[r2SCAN] amorphous indium gallium zinc oxide with an atomic ratio of In:Ga:Zn = 2:3:1, Ga atom (bonded to 5 O; 3.93 Å from the defect) at an O vacancy (charge +2; the missing O was bonded to 2 Ga and 1 Zn; nearest metals Ga at 1.7 Å, Ga at 2.3 Å, Zn at 2.5 Å, Ga at 3.4 Å and Zn at 3.7 Å) (remark: not checked against measurements; a learned potential made the glass; includes a lasting rearrangement of the glass; without the cell's charged background, about 0.2 eV higher per unit of positive charge; with the core hole its sign may differ): initial-state Ga 1s binding-energy shift (relative to its element's mean in the defect-free film) = -0.41 eV, initial-state Ga 1s binding-energy shift (relative to the same atom without the defect) = 0.06 eV
[DD-PBE0 on HSE06 geometries] w-aluminium nitride, Mg_Al-Hᵢ associate, charge -1, spin 1/2, about Cs symmetry, nucleus: Al with 4 N at 1.84 to 1.91 Å, 3.9 Å from the atom with the most spin, mean of 2 alike (remark: this charge is never the stable one): quadrupole coupling eQVzz/h of ²⁷Al = -3.81 MHz, net spin on the atom (in its Voronoi cell) = 0.016 electrons
[HSE06 on r2SCAN+rVV10 geometries] AlInSSe₂ in a single α-In₂Se₃-type layer with bottom-up stacking Se, Al, S, In, Se, relaxed from a polar start, fourfold metal below and sixfold above (remark: not checked against measurements): valence band maximum relative to the vacuum above (at Γ) = -6.719 eV, conduction band minimum relative to the vacuum above (at Γ) = -4.773 eV
[r2SCAN+rVV10] zinc blende ZnO with Na on 4.17% of the cation sites and Y on 4.17% of the cation sites, stress-free, one quasi-random Zn44Na2Y2O48 cell (remark: not checked against measurements): energy relative to the wurtzite phase = 34.0 meV per formula unit
[r2SCAN] a-InGaZnO₄, H atom (neighbours Zn at 1.66 Å (which has 3 O), Zn at 1.81 Å (3 O); nearest O at 2.27 and 2.46 Å) at an O vacancy with one H 2.5 Å away (charge 0; as H on metal; the missing O was bonded to 2 In and 2 Zn; the metals nearest to the vacant site are In at 2.3 Å, Zn at 2.4 Å, Zn at 2.4 Å, In at 2.8 Å and Zn at 2.9 Å) (remark: a learned potential made the glass; it may ionize in a larger cell; this form is never the stable one in HSE06): net s spin on the atom (in its PAW sphere) = 0.006 electrons
[PBEsol ΔSCF on r2SCAN+rVV10 geometries] pristine Cu(110), surface Cu atom (bonded to 7 Cu, and to C and Al of the adsorbate; 0.1 Å above the adsorbate-free surface's top heavy atom; one of 2 alike) beside the adsorbed product of the step AlMe3 → AlMe2* + Me*, coverage 0.93 per nm² (remark: its lab check passed, but had no case like this; the product may have lower forms): core-level Cu 2p3/2 binding energy (from the Fermi level, calibrated to one measured line) = 932.75 eV, core-level Cu 2p3/2 binding-energy shift (relative to the substrate's own line) = -0.06 eV
[HSE06 on r2SCAN geometries] amorphous indium gallium zinc oxide with an atomic ratio of In:Ga:Zn = 1:3:2, Zn atom (bonded to 4 O; 3.97 Å from the defect) at interstitial H (charge -1; as H on metal; nearest metals In at 1.8 Å, In at 2.3 Å, Ga at 2.4 Å, Ga at 2.7 Å and Ga at 3.1 Å) (remark: such values missed their lab check; a learned potential made the glass; usually not the lowest form at this charge; includes a lasting rearrangement of the glass): quadrupole coupling C_Q of ⁶⁷Zn = 22.4 MHz
[r2SCAN] AuAl2 (space group Fm-3m), P trapped at a vacancy of Au, P next to 8 Al: vibrational energy ħω of P in the fixed host (lowest of three modes) = 24 meV, vibrational energy ħω of P in the fixed host (middle of three modes) = 24 meV, vibrational energy ħω of P in the fixed host (highest of three modes) = 24 meV
[PBEsol] α-quartz SiO2(10-10) with 7.6 vicinal silanols per nm², band of the O-H stretch of hydrogen-bonded OH bonded to Hf and Si (the higher in wavenumber of 2 such; one mode per cell) at the reacting site after the step O-H* + HfCl4 → O-HfCl3* + HCl, 1.3 nm² cell (remark: such values missed their lab check in r2SCAN+rVV10; the product may have lower forms): harmonic wavenumber = 3317 cm-1
[r2SCAN] amorphous In-Ga-O with In:Ga = 1:5, O atom (bonded to 1 In and 2 Ga; 2.93 Å from the defect) at interstitial H (charge -1; as H on metal; nearest metals In at 1.7 Å, Ga at 2.3 Å, Ga at 2.7 Å, Ga at 2.9 Å and Ga at 3.0 Å) (remark: not checked against measurements; a learned potential made the glass; usually not the lowest form at this charge; includes a lasting rearrangement of the glass; without the cell's charged background, about 0.2 eV higher per unit of positive charge; with the core hole its sign may differ): initial-state O 1s binding-energy shift (relative to its element's mean in the defect-free film) = 0.15 eV, initial-state O 1s binding-energy shift (relative to the same atom without the defect) = 0.29 eV
[r2SCAN+rVV10] polar orthorhombic (Pca21) ZrO2 with La on 6.25% of the cation sites and Nb on 6.25% of the cation sites, (001) film at +2% biaxial strain, one quasi-random Zr28La2Nb2O64 cell, uniform polarization reversal with oxygen crossing the cation planes, through Pbcm: mean travel of the anions relative to the cations = 0.778 Å, effective charge of an anion over its travel = -2.07 e
[HSE06 on r2SCAN geometries] amorphous In-Ga-Zn oxide (In:Ga:Zn = 4:2:3), O atom (bonded to 2 In, 1 Ga and 1 Zn; 3.08 Å from the defect) at an O vacancy with one H 2.2 Å away (charge -1; as H on metal; the missing O was bonded to 1 In, 1 Ga and 2 Zn; the metals nearest to the vacant site are Zn at 1.4 Å, Ga at 1.5 Å, Zn at 2.0 Å, In at 2.4 Å and Zn at 3.4 Å) (remark: such values missed their lab check; a learned potential made the glass; it may ionize in a larger cell; metals trap two of the electrons, and in HSE06 such forms are almost never as stable as charge +1): quadrupole coupling C_Q of ¹⁷O = -2.12 MHz
[HSE06 on r2SCAN geometries] amorphous In-Zn-O with In:Zn = 1:3, Zn atom (bonded to 4 O; 3.14 Å from the defect) at an O vacancy holding two H (charge 0; as two H on metals; the missing O was bonded to 4 Zn; nearest metals Zn at 1.7 Å, Zn at 2.0 Å, Zn at 2.5 Å, Zn at 3.1 Å and Zn at 3.4 Å) (remark: such values missed their lab check; a learned potential made the glass; includes a lasting rearrangement of the glass): quadrupole coupling C_Q of ⁶⁷Zn = -25.3 MHz
[rev-vdW-DF2//r2SCAN+rVV10] hydroxylated monoclinic-phase ZrO₂(1̄11) at 4.5 bridging OH per nm², reaction O-H* + AlEt3 → O-AlEt2* + C2H6 (first ligand exchange), 1.33 nm² cell (remark: r2SCAN+rVV10 missed its lab check on barriers): activation barrier (from the adsorbed state) = 0.57 eV, transition-state energy (relative to the separated reactants) = -1.32 eV, reverse barrier (from the adsorbed products) = 1.98 eV
[harmonic transition-state theory on optB88-vdW//rev-vdW-DF2] surface reaction Hf(NH₃)I₄(ads) → Hf(NH₂)(HI)I₃(ads) on HfN(100) with Hf/N termination (remark: the same calculation in rev-vdW-DF2 missed its lab check on barriers): log10 of the forward rate constant in s⁻¹ (200 °C) = -2.9, log10 of the forward rate constant in s⁻¹ (300 °C) = -0.3, log10 of the forward rate constant in s⁻¹ (400 °C) = 1.5, log10 of the backward rate constant in s⁻¹ (300 °C) = 9.8
[r2SCAN] cubic NiSi₂ (nickel disilicide) (space group #225), added Ag atom, having taken the site of one Si, which it pushed off: Bader charge of Ag = -0.20 e, magnetic moment of Ag = 0 μB, relaxation volume = 20.4 Å³, shortest Ag-Si distance = 2.48 Å, shortest Ag-Ni distance = 2.53 Å
[HSE06] cubic Y2O3 (space group Ia-3), Ca on Y's site next to N on O's site, charge +1, spin 1/2, on the Y site with 6 O at a mean 2.28 Å, about C1 symmetry, nucleus: Y with 5 O at 2.21 to 2.33 Å and 1 N at 2.61 Å, 2.61 Å from the atom with the most spin (remark: the isotropic part lacks core polarization): isotropic ⁸⁹Y hyperfine coupling a = -8.76 MHz, axial ⁸⁹Y hyperfine coupling b (A∥ = a + 2b) = -2.13 MHz
[PBE0-D3(BJ)/SMD//B3LYP-D4] the aqueous oxidation of the Si-H bond of SiH2(GeH3)-H (a cluster model of SiGe) by H2O2 with NH3, 3 further explicit waters, etchant at 1 mol/L, its parts already together, multistep oxidation (remark: this method missed its lab check): Gibbs energy barrier at 25 °C (largest rise from the reactants or any minimum reached first) = 95.7 kJ/mol, log10 of the Eyring rate per bond in s⁻¹ (25 °C, 1 mol/L of preassociated etchant) = -4.0
[r2SCAN-D4/SMD//B3LYP-D4] the aqueous cleavage of the Ti-N bond of TiF3-NHTi(OH)3 (a cluster model of the oxidised surface of a nitride of Ti) by acid hydrolysis with H3O⁺, 3 further explicit waters, etchant at 1 mol/L, hydrolysis (remark: this method missed its lab check; the change with temperature is unreliable; the metal has fewer neighbors than in many solids, so may react far more easily than its film; the metal may hold too few waters; ωB97M-V's barriers on metals are below measured ones; forms with a further bridge, which can be much lower, were left out): log10 of the Eyring rate per bond in s⁻¹ (80 °C, 1 mol/L of etchant) = 8.2, log10 of the Eyring rate per bond in s⁻¹ (160 °C, 1 mol/L of etchant) = 9.1
[G0W0@ωB97X-D3(BJ)//ωB97X-D3(BJ)] gaseous CoCp(CO)(NMe3), name: carbonyl(cyclopentadienyl)(trimethylamine)cobalt (remark: not checked against measurements; a ground state's spin is unsure): binding energy of occupied level 25 (counted from the highest, with levels of like energy grouped) = 16.7 eV, binding energy of occupied level 26 (counted from the highest, with levels of like energy grouped) = 17.0 eV, binding energy of occupied level 27 (counted from the highest, with levels of like energy grouped) = 17.3 eV, binding energy of occupied level 28 (counted from the highest, with levels of like energy grouped) = 18.2 eV, binding energy of occupied level 29 (counted from the highest, with levels of like energy grouped) = 20.4 eV, binding energy of occupied level 30 (counted from the highest, with levels of like energy grouped) = 21.7 eV
[PBEsol on rescaled r2SCAN geometries] tetragonal Al₃Zr (zirconium trialuminide) (space group #139), free-standing 0.94 nm diameter [100] nanowire, D023 structure, 16 atoms per repeat, as Al12Zr4 (remark: not checked against measurements): excess energy over the bulk crystal (0 K) = 0.937 eV/atom, excess energy per nominal surface area (0 K) = 2.05 J/m²
[DD-PBE0 on HSE06 geometries] HfZrO4 (space group Pc), F on O's site next to La on Zr's site, polar orthorhombic phase, Hf and Zr in alternate (001) planes, charge -1, spin 1/2, on the O site with 1 Hf and 2 Zr at a mean 2.11 Å, about C1 symmetry, nucleus: La with 7 O at 2.21 to 2.91 Å and 1 F at 2.45 Å, part of the defect, 4.02 Å from the atom with the most spin (remark: this charge is never the stable one): net spin on the atom (in its Voronoi cell) = 0.001 electrons
[r2SCAN] amorphous Ga-Zn-O with Ga:Zn = 2:1, O atom (bonded to 1 Ga and 3 Zn; 3.16 Å from the defect) at an O vacancy holding two H (charge 0; as two H on metals; the missing O was bonded to 2 Ga and 1 Zn; nearest metals Ga at 2.0 Å, Zn at 2.0 Å, Ga at 2.3 Å, Ga at 3.2 Å and Ga at 3.2 Å) (remark: such values missed their lab check; a learned potential made the glass): quadrupole coupling C_Q of ¹⁷O = 2.71 MHz, field-gradient asymmetry η = 0.53
[r2SCAN] hexagonal WC (tungsten monocarbide) (space group #187), WC-type structure, in shear on (11-20) along [0001], other stresses relaxed: volume change (at 1.4% shear strain) = 0.0 %, volume change (at 3.5% shear strain) = 0.1 %, volume change (at 7% shear strain) = 0.4 %, volume change (at 10.5% shear strain) = 1.0 %, volume change (at 14% shear strain) = 1.7 %, volume change (at 17.5% shear strain) = 2.6 %